First-principles data

With DD-RSH-CAM, we obtain for S on Bi's site in Bi2Se2S (space group R3m) (site 3a at 0 0 0.2) a transition level above valence band (+1/-1) of 0.57 eV and a transition level below conduction band (+1/-1) of 0.46 eV.

Calculations on a native Cd interstitial (Cd(i)) in ordered Mg0.25Cd0.75Te (space group I-42m) with r2SCAN+rVV10 with HSE06 band edges (remark: further charges may be stable) yield a transition level above valence band (+2/0) of 1.51 eV and a transition level below conduction band (+2/0) of 0.50 eV.

Calculations on Sn substituting for As (SnAs) in zinc-blende indium monoarsenide (space group F-43m) with DD-RSH-CAM (remark: further charges may be stable) yield a transition level above valence band (+1/0) of 0.07 eV and a transition level below conduction band (+1/0) of 0.40 eV.

Calculations on a vanadium antisite on the Zn site in columbite-type zinc metavanadate with DD-RSH-CAM yield a transition level above valence band (+2/+1) of 2.20 eV, a transition level below conduction band (+2/+1) of 2.00 eV, a transition level above valence band (+1/-3) of 2.60 eV and a transition level below conduction band (+1/-3) of 1.60 eV.

With DD-RSH-CAM, we obtain for Sb vacancy in PtSiSb (space group Pbca) a transition level above valence band (+1/0) of 0.06 eV and a transition level below conduction band (+1/0) of 0.10 eV.

Calculations on an interstitial Pt atom (Pt(i)) in O66.67Zr33.33 glass (mean of the individual site values) with HSE (remark: this method failed its lab check; a learned potential made the glass) yield a transition level above valence band (+2/0) of 2.85 eV and a transition level below conduction band (+2/0) of 2.36 eV.

With HSE, we obtain for an interstitial H atom (H(i)) in alpha-iron tetraphosphide (space group P21/c) a transition level above valence band (+1/-1) of 1.35 eV and a transition level below conduction band (+1/-1) of 0.70 eV.

With DD-RSH-CAM, we obtain for an interstitial B atom (B(i)) in cassiterite (tin(IV) oxide) (remark: further charges may be stable) a transition level above valence band (+3/+2) of 3.93 eV, a transition level below conduction band (+3/+2) of 0.22 eV, a transition level above valence band (+2/+1) of 4.05 eV, a transition level below conduction band (+2/+1) of 0.10 eV, a transition level above valence band (+1/0) of 4.12 eV and a transition level below conduction band (+1/0) of 0.03 eV.

Calculations on the Y vacancy (VY) in AuYBaS3 (space group Cmcm) with HSE (remark: By its imaginary polar vibration the perfect crystal would distort at 0 K, and these numbers are for the undistorted form) yield a transition level above valence band (-1/-2) of 0.52 eV and a transition level below conduction band (-1/-2) of 1.96 eV.

With DD-RSH-CAM, we obtain for W on Nb's site in LaNbO4 (space group I41/a) a transition level above valence band (0/-1) of 5.78 eV and a transition level below conduction band (0/-1) of 1.27 eV.

Calculations on the Si vacancy (VSi) in ordered BeGe0.5Si0.5As2 (space group I-4) with HSE yield a transition level above valence band (+1/0) of 0.14 eV and a transition level below conduction band (+1/0) of 1.12 eV.

With HSE, we obtain for Cr substituting for W (CrW) in O75W25 glass (mean of the individual site values) (remark: this method failed its lab check; a learned potential made the glass; the carrier often lies away from the defect) a transition level above valence band (-3/-4) of 3.52 eV and a transition level below conduction band (-3/-4) of 0.25 eV.